Computed values

a free-standing (110) film of 12 cation layers cut from zinc blende (F-43m) AlN, indexed on a 4.4 × 4.4 × 4.4 Å cell, bare by r2SCAN+rVV10 (remark: not checked against measurements) → surface stress along the cell's 3.08 Å edge (positive if tensile) -1.90 N/m, surface stress perpendicular to the cell's 3.08 Å edge (positive if tensile) 0.09 N/m, magnitude of the shear surface stress along the cell's 3.08 Å edge 0.01 N/m